Computed values

Task: estimate the PW6B95-D3(BJ)//ωB97X-D3(BJ) result for the gas-phase ligand exchange Cu(dmap)2 + AlH3 → CuH(dmap) + AlH2(dmap) (dmap: 1-dimethylamino-2-propoxide) (remark: not checked against measurements; the saddle lies below the separated products).
Answer: doublet TS enthalpy relative to isolated reactants (T = 298 K) -180.5 kJ/mol

Q: What does ωB97M-V//ωB97X-D3(BJ) give for the electron-attachment-induced fragmentation of vapor-phase ZrH<sub>4</sub> into ZrH<sub>3</sub>⁻ and neutral H (remark: not checked against measurements; a ground state's spin is unsure)?
A: The thermodynamic threshold energy at 0 K is 2.35 eV.

Q: What does PBE0-D3(BJ)//ωB97X-D3(BJ) give for the gas-phase dissociative electron attachment e⁻ + HfMe(NMe2) → HfMe + NMe2⁻ (remark: not checked against measurements; the spin-orbit correction may lower a closed shell slightly too much)?
A: The thermodynamic threshold energy at 0 K is 3.49 eV.

Q: What does PBEsol + transition-state theory with r2SCAN vibrations give for the Al adatom on Al/Nb-terminated D022 Al3Nb(112) (ideal cut) (remark: the same calculation in r2SCAN missed its lab check on pure metals' adatoms; uses lower magnetic states in which it wasn't relaxed)?
A: The log10[D<sub>d</sub> (cm²/s)] across [11-1] at T = 300 °C is -5.1, the decimal logarithm of the thickness-weighted surface mass diffusivity δD in cm³/s at 100 °C, across [11-1], in the stoichiometric crystal is -24.6, the decimal logarithm of the thickness-weighted surface mass diffusivity δD in cm³/s at 300 °C, across [11-1], in the stoichiometric crystal is -19.4 and the decimal logarithm of the thickness-weighted surface mass diffusivity δD in cm³/s at 400 °C, across [11-1], in the stoichiometric crystal is -18.0.

Task: estimate the LDA on r2SCAN+rVV10 geometries result for the short-circuited Al(111)/Pca2_1-HfO<sub>2</sub>(001)/Al(111) heterostructure (8 cation planes thick, fcc Al strained to fit the film, abrupt single-domain model, polarization counted from cubic fluorite) (remark: the same calculation in r2SCAN+rVV10 missed its lab check; the electrode is strained by up to 7.3%; includes any change in the interface's bonding).
Answer: Φ<sub>n</sub>(P away from electrode) − Φ<sub>n</sub>(P toward electrode) -0.06 eV

Task: estimate the CCSD(T)//ωB97X-D3(BJ) result for vapor-phase MoBr(CO)₃ splitting into neutral MoBr(CO)₂ and CO fragments (remark: not checked against measurements; a ground state's spin is unsure).
Answer: bond cleavage energy at 0 K 1.86 eV

Q: What does r²SCAN give for an In atom (bonded to 5 O at 2.07 to 2.25 Å) in amorphous InGaZnO<sub>4</sub> (defect-free, quenched sample 8) (remark: such values missed their lab check, which had only other elements; a learned potential made the glass)?
A: The ¹¹⁵In quadrupolar coupling constant C_Q is -215 MHz and the electric-field-gradient (EFG) asymmetry η is 0.73.

Task: estimate the HSE06 on r2SCAN geometries result for an O atom (bonded to 3 In and 1 Zn; 3.37 Å from the defect) at an O vacancy (charge 0; the missing O was bonded to 1 In, 1 Ga and 2 Zn; nearest metals In at 1.5 Å, Ga at 1.8 Å, Zn at 1.8 Å, Zn at 2.8 Å and Ga at 3.7 Å) in amorphous InGaZnO_x (In/Ga/Zn molar ratio 2/1/1) (remark: such values missed their lab check; a learned potential made the glass).
Answer: ¹⁷O QCC (C_Q) 1.97 MHz

Q: What does r2SCAN ΔSCF on r2SCAN+rVV10 geometries give for a C atom (in C2H5Zn; bonded to 2 H, C and Zn) of reacted ZnEt2 (split into C2H5Zn (on W) and C2H5 (on W)) on bare W(110) (coverage 0.88 per nm²) (remark: its lab check passed, but had no case like this; other products may be lower)?
A: The Fermi-referenced C 1s XPS binding energy calibrated to a single measured peak is 283.12 eV.

Task: estimate the transition-state theory on r2SCAN+rVV10 result for the reaction Si-H* + Si3H8 → Si-SiH3* + SiH3(SiH3) on Si(100)-(2×1), with one H on each dimer atom (1.18 nm² cell, gas at 10 Pa) (remark: this method missed its lab check on sticking probabilities).
Answer: Arrhenius activation energy of the reaction from the adsorbed state at 250 °C 2.10 eV, log10(A / s⁻¹) for the reaction from the adsorbed state at 250 °C 12.7, decadic logarithm of the rate coefficient in s⁻¹ for reaction out of the adsorbed state at 250 °C -7.6, log10 k<sub>r</sub> (reverse reaction, k<sub>r</sub> in s⁻¹) at 250 °C -8.7 and log10 γ (γ = reaction probability per collision) at 250 °C -21.4

Q: What does r²SCAN give for interstitial C in β-Ga2O3 in C2/m (net spin 1 μB at charge +3 and 0 μB at charge +2, in a metastable form at charge +3) (remark: one charge is never the lowest (negative U); such energies were too low in their lab check)?
A: The photon energy of vertical emission on electron capture at charge +3, if radiative is 0.75 eV.

Q: What does r2SCAN+rVV10//rev-vdW-DF2 give for cleavage of fluorine from surface-bound SiF<sub>2</sub>I, with SiFI and F both staying adsorbed, on NiSi<sub>2</sub>(111) terminated by silicon (remark: not checked against measurements)?
A: The energy of reaction with all species adsorbed separately is 0.25 eV.

Q: What does transition-state theory on ωB97M(2)//ωB97M-V give for the gas-phase reaction Ti(nPr)4 → TiH(nPr)3 + propene (remark: not checked against measurements; the saddle lies below the separated products)?
A: The log10 k<sub>uni</sub> (s⁻¹) in the high-pressure limit at 200 °C is -0.4, the log10 k<sub>uni</sub> (s⁻¹) in the high-pressure limit at 300 °C is 1.9 and the log10 k<sub>uni</sub> (s⁻¹) in the high-pressure limit at 400 °C is 3.5.

Task: estimate the harmonic transition-state theory on r2SCAN+rVV10//rev-vdW-DF2 result for Ti(CH<sub>3</sub>C(CH<sub>2</sub>)CH<sub>3</sub>)(CH<sub>3</sub>)Cl<sub>2</sub>* → Ti(CH<sub>3</sub>)Cl<sub>2</sub>* + CH<sub>3</sub>C(CH<sub>2</sub>)CH<sub>3</sub>* on the Al-terminated Al<sub>3</sub>Ti(110) surface (remark: the same calculation in rev-vdW-DF2 missed its lab check on barriers; the saddle is mainly another motion than the bond's breaking).
Answer: log10 of the forward rate constant in s⁻¹ at 200 °C 4.8, log10 of the forward rate constant in s⁻¹ at 300 °C 6.2 and log10 of the forward rate constant in s⁻¹ at 400 °C 7.2

Task: estimate the r2SCAN ΔSCF on r2SCAN+rVV10 geometries result for a surface Ni atom (bonded to 3 Si, and to N of the adsorbate; 0.2 Å above the adsorbate-free surface's top heavy atom) beside reacted NF3 (split into N (on Ni and Si) and 3 × F (on Si)) on bare NiSi(010), in the setting Pnma, whose b is the shortest axis (coverage 0.89 per nm²) (remark: its lab check passed, but had no case like this; the thin slab distorts; the surface is metastable, as it has a lower form; other products may be lower).
Answer: ΔE<sub>B</sub>(Ni 2p3/2) relative to the substrate line -1.15 eV, initial-state Ni 2p3/2 chemical shift referenced to the substrate signal -0.99 eV and final-state component of the Ni 2p3/2 CLS (referenced to the substrate line) -0.16 eV

Q: What does optB88-vdW//rev-vdW-DF2 give for N2H4 adsorbed on Ru(10-11) (remark: the same calculation in rev-vdW-DF2 missed its lab check on binding energies)?
A: The G<sub>ads</sub> (harmonic), 10 Pa, 200 °C is -0.50 eV, the G<sub>ads</sub> (harmonic), 10 Pa, 300 °C is -0.24 eV and the G<sub>ads</sub> (harmonic), 10 Pa, 400 °C is 0.01 eV.